Calculated properties

According to r2SCAN meta-GGA, the (10-11) facet of WB<sub>4</sub> (P6<sub>3</sub>/mmc) has a work function of 5.11 eV.

According to r2SCAN meta-GGA, Ba<sub>2</sub>LiB<sub>5</sub>O<sub>10</sub> (P2<sub>1</sub>/m) has a shear modulus of 35 GPa and a Young's modulus of 90 GPa.